Simulation summary

compound & space group & system & theory & result \\
\hline
Fe2CoNi & Pmmm & -1% biaxial strain in the (001) plane & EAM (force field) & E$_{strain}$ 2.013 meV per atom; mean in-plane stress σ$_{∥}$ (positive = tensile) -2.910 GPa \\
WS2 & P63/mmc & +3% uniaxial strain along [11-20], other dimensions held & PET-MAD-S 1.6+D3(BJ) (machine-learned potential) & E$_{strain}$ 12.76 meV per atom; axial stress under uniaxial loading (tensile positive) 7.344 GPa \\
osbornite (titanium(III) nitride) & - & +2% biaxial strain in the (001) plane & PET-OMAD-S (machine-learned potential) & E$_{strain}$ 14.45 meV per atom; mean in-plane stress σ$_{∥}$ (positive = tensile) 11.81 GPa \\
HfMoSi & Pnma & +3% biaxial strain in the (001) plane & SevenNet-l3i5 (machine-learned potential) & E$_{strain}$ 18.32 meV per atom; mean in-plane stress σ$_{∥}$ (positive = tensile) 5.471 GPa \\
Ba$_{2}$ZrTiO$_{6}$ & P4/mmm & +2% biaxial strain in the (100) plane & PBE & E$_{strain}$ 10.31 meV per atom; mean in-plane stress σ$_{∥}$ (positive = tensile) 5.893 GPa \\
FePtPdNi & Pmmm & -1% uniaxial strain along [010] & MACE-MPA-0 (machine-learned potential) & E$_{strain}$ 0.675 meV per atom; axial stress under uniaxial loading (tensile positive) -1.563 GPa \\
ZrTiN$_{2}$O & Cm & +1.6% uniaxial strain along [100] & MACE-MPA-0 (machine-learned potential) & E$_{strain}$ 0.920 meV per atom; axial stress under uniaxial loading (tensile positive) 1.629 GPa \\
BaTe$_{3}$ (barium tritelluride) & P$\bar{4}$2$_{1}$m & +2.4% uniaxial strain along [100], other dimensions held & PBEsol & E$_{strain}$ 2.706 meV per atom; axial stress under uniaxial loading (tensile positive) 1.061 GPa \\